a free-standing (010) film of 6 cation layers cut from monoclinic (P21/c) HfO2, with 2 × (O replaced by 2 F) on each face per 26 Å² cell | HSE06 on r²SCAN+rVV10 geometries (remark: not checked against measurements) | E_surf (mean of both faces, relative to the crystal and free HF and H2O at 0 K): -1.06 J/m^2 | formation energy relative to bulk monoclinic P21/c and gas-phase HF and H2O at 0 K: -291.1 meV per cation | reaction energy ΔE_r of the pristine film with HF, releasing H2O, per O replaced by 2 F (negative if favourable): -2.050 eV | abs(E_vac(top face) − E_vac(bottom face)): 0.00 eV | ionization energy shift with respect to the bare film (referenced to the bulk band edge, average of both faces): 0.91 eV
t-ZrO2 (112) slab in vacuum (P42/nmc, 8 cation layers), Miller indices referred to a 3.6 × 3.6 × 5.2 Å cell, under -3% biaxial strain, clean surfaces | LDA on r²SCAN+rVV10 geometries (remark: not checked against measurements; it may have no barrier to the lower form; only metastable) | E_surf (mean of both faces, relative to the equally strained crystal): 1.77 J/m^2 | energy with respect to strain-free monoclinic bulk (P21/c): 559.2 meV per cation | abs(E_vac(top face) − E_vac(bottom face)): 0.00 eV